Within DFT-HSE06, the (010) surface of Nb5Te in Cmmm (13.7 Å film) is found to have a WF of 4.96 eV.
The (101) face of MoNi4 in I4/m, no. 87 (6.0 Å film) was studied in AM05, where its WF equals 4.32 eV.
Mg2Y4MnCrB2 in I4/mmm, no. 139 was studied in DFT-HSE06, where its polycrystalline longitudinal sound velocity equals 5.740 km s⁻¹, its shear sound speed (polycrystalline) equals 3.558 km s⁻¹ and its elastic-constant Debye temperature T_D equals 413.7 K.
Co2PdSe4 in C2/m was studied in DFT-HSE06, where its theoretical E_g equals 0.00 eV.
Within EAM (force field), beta′-TiNi2Al is found to have a volume of 13.9 Å^3/atom.
Within DFT-HSE06, the (10-10) face of PdPtGe in P6_3mc, no. 186 (10.6 Å film) is found to have a WF of 4.77 eV.
Ta3W5 in Im-3m, no. 229 was studied in r2SCAN+SOC, where its density of states within about 0.4 eV of the Fermi energy equals 0.538 states/eV per atom.
InGaAl8As8Sb2 in Pm, no. 6 was studied in optPBE-vdW, where its harmonic mean of the directional hole effective masses equals 0.209 m₀ and its ΔH_mix relative to InAl4As4Sb (R3m) and GaAl4As4Sb (R3m) equals -0.853 meV atom⁻¹.
Within optPBE-vdW, Zr5Ge3 in Fmmm, no. 69 is found to have a density of states within about 0.4 eV of the Fermi energy of 0.937 states/eV per atom.
Within DFT (LDA), ScAg2Zn in Cmcm, no. 63 is found to have a density of states within about 0.2 eV of the Fermi energy of 0.609 states/eV per atom.
InGa2Al2BAs6 in Cm was studied in PET-OMAD-S (machine-learned potential), where its polycrystalline longitudinal sound velocity equals 4.840 km s⁻¹, its shear sound speed (polycrystalline) equals 2.636 km s⁻¹ and its elastic-constant Debye temperature T_D equals 312.6 K.
Hf6In2N in Fm-3m, no. 225 was studied in SCAN, where its volume equals 19.0 Å^3/atom.
A substitutional Te impurity at the Br site (Te_Br) in RbCaBrI2 in P2_1/m, no. 11 (1 in 6) was studied in DFT-HSE06, where its cell parameter a equals 9.606 Å, its lattice parameter b equals 4.702 Å, its cell length c equals 9.990 Å, its average distance from the impurity site to its closest neighbour equals 3.026 Å and its volume change per atom equals 1.952 %.
Within DFT-r2SCAN, CsAgRuCl6 in P312, no. 149 (remark: doubtful: the cells may be in different spin or electronic states, so their differences needn't come from the stated change) is found to have a largest atomic spin magnetic moment of 1.207 μB.
Within DFT (LDA), a substitutional Ag impurity at the Cu site (Ag_Cu) in stannite-type Cu2HgSnTe4 (1 in 8) is found to have a theoretical electronic gap between occupied and empty levels of 0.000 eV.
Within DFT-HSE06, the (110) face of Ta2Nb5 in I4/mmm, no. 139 (6.9 Å film) is found to have a WF of 4.81 eV.
Within DFT-HSE06, the (100) face of KCaAs in P4/nmm, no. 129 (5.1 Å film) is found to have an ionization potential (IP) of 2.79 eV.
Within DFT-r2SCAN, ZrTiNb2Mn8 in P3m1, no. 156 is found to have a ν (Hill average) of 0.414, a polycrystalline longitudinal sound velocity of 6.089 km s⁻¹, a shear sound speed (polycrystalline) of 2.335 km s⁻¹ and an elastic-constant Debye temperature T_D of 334.8 K.
Within PET-OMat-S (machine-learned potential), Mg5Rh6Te in Cmmm is found to have a heat of formation of -0.51 eV atom⁻¹.
The (001) face of PtSbTe in P2_13, no. 198 (9.8 Å film) was studied in DFT-r2SCAN, where its WF equals 4.61 eV.
Within TM, a neutral vacancy on the Au sublattice (V_Au) in Fe2RhAu in P4/mmm, no. 123 (32-atom cell, from the pure elements) (remark: doubtful: it includes the strain energy of another functional's geometry) is found to have an energy of formation of 2.43 eV.
Within MACE-MPA-0 (machine-learned potential), Zn2Ag3 in C2/m is found to have a heat of formation of -0.05 eV atom⁻¹.
A substitutional Zn impurity at the Pd site (Zn_Pd) (site 2 of 3) in Hf3Pd5 in P4/mmm, no. 123 (1 in 20) was studied in DFT-r2SCAN, where its substitution energy E_sub equals 0.73 eV.
O substituting for F (site 1 of 3) in K3ZnF6 in P-1 (1 in 18) was studied in DFT-r2SCAN, where its average distance from the impurity site to its closest neighbour equals 1.444 Å and its volume change per atom equals -0.100 %.